Simulation summary

crystal	space group	system	theory	remark	result
product complex of the gas-phase ligand exchange Ir(hfac)(CO)2 + Zn(C2H5)2 → Ir(C2H5)(CO)2 + Zn(C2H5)(hfac)	-	singlet; hfac: hexafluoroacetylacetonate	PBE0-D3(BJ)//ωB97X-D3(BJ)	not checked against measurements	enthalpy relative to the separated reactants at 298 K -58.4 kJ mol⁻¹
orthorhombic rhodium silicide (RhSi)	Pnma, no. 62	Ru diffusion via vacancies, at a Rh lattice site with a paired Rh vacancy, cell axes ordered b < a < c	PBEsol on r2SCAN geometries	not checked against measurements	impurity–vacancy binding energy (positive if attractive) 0.05 eV
the reaction Ta(NH2)Cp(CO)2* → TaCp(CO)2* + NH2* on N-terminated ε-TaN(10-11)	-	-	r2SCAN+rVV10//rev-vdW-DF2	this method puts whole depositions too far uphill; a pose with a barely broken bond is lower	reaction energy E_rxn, non-interacting separate adsorbates -0.71 eV
zinc-blende gallium phosphide	-	Zn dopant on a Ga site (Zn_Ga), charge -1, atom: P with 3 Ga at 2.34 Å and 1 Zn at 2.35 Å, 2.3 Å from the defect	HSE06 ΔSCF on r2SCAN geometries	such values missed their lab check, which had only other elements; one k-point can split like atoms by about 0.3 eV	P 2p binding energy shift with respect to the pristine bulk -0.64 eV
amorphous In-Ga-O with In:Ga = 2:1	-	O atom (bonded to 2 In and 1 Ga; 3.65 Å from the defect) at an O vacancy (charge 0; the missing O was bonded to 2 In and 1 Ga; nearest metals In at 1.9 Å, In at 2.1 Å, Ga at 2.2 Å, In at 3.6 Å and In at 3.6 Å)	r2SCAN meta-GGA	such values missed their lab check; a learned potential made the glass; it may ionize in a larger cell	electric quadrupole coupling constant C_Q of the O-17 nucleus 4.42 MHz; quadrupolar asymmetry 0.79
hydroxylated (101) face of α-cristobalite SiO2 with 4.9 OH nm⁻² present as single silanols	-	band of the Si-O stretch of OH bonded to Si (mixed with the motion of the slab's own bonds; 5 modes per cell) at the reacting site after the step O-SiMe3* + Si2Cl6 → O-Si(SiCl3)Cl2* + SiMe3Cl (earlier: SiMe3(NMe2) binds at O-H and loses NMe2 as HNMe2; SiCl3 = trichlorosilyl), cell area 1.6 nm²	rev-vdW-DF2	not checked against measurements; the product may have lower forms	I_IR per cell (E ⊥ surface) 97 km/mol
tantalum in place of an zirconium atom in amorphous ZrB2	-	site average	RPBE on r2SCAN geometries	not checked against measurements; a learned potential made the glass; some hops differ from the host atom's; sites were chosen for an easy hop of the host's atom	solute–vacancy binding energy for an adjacent Zr vacancy (positive = attraction) -0.07 eV; ΔQ relative to Zr self-diffusion (ΔE_m − E_b, vacancy mechanism, E_b > 0 for attraction) 0.89 eV
Zn2SnO4 (P4122) containing 7.7×10²⁰ cm⁻³ substitutional Ti on Zn sites (3.12% site fraction)	-	periodically repeated neutral dopants, site with 6 O neighbors, r2SCAN lattice constants of the pristine host, no SOC	LAK on r2SCAN geometries	not checked against measurements	change in VBM energy due to doping, with the host atom cores as reference -0.023 eV; spectral weight retained by the valence band edge 90 %; projection of the VBM state onto Ti 0.0 %; VBM exchange splitting ΔE_ex (minority − majority) 0.000 eV; CBM energy of the doped crystal relative to the pristine CBM, after alignment at the host cores -0.005 eV; unfolded weight at the conduction band edge E_c 98 %